formula	space group	system	theory	volume [Å³/atom]
Sc3Zn4Si4	Immm, orthorhombic	uniaxial strain ∥ [010]: -2.4%	DFT-r2SCAN	16.1